First-principles data

[r2SCAN+rVV10] Ag3Ge2Si3P6 [No. 217]: formation enthalpy = -0.15 eV atom⁻¹